Computed values

| formula | symmetry | case | method | result |
|---|---|---|---|---|
| Mn2SiB2 | P4/mbm | - | r2SCAN | total magnetic moment per atom 0.00 μB per atom |
| Zr2Zn | I4/mmm | (2 1 3)-oriented surface | r2SCAN | surface energy per unit area 1.77 J m-2 |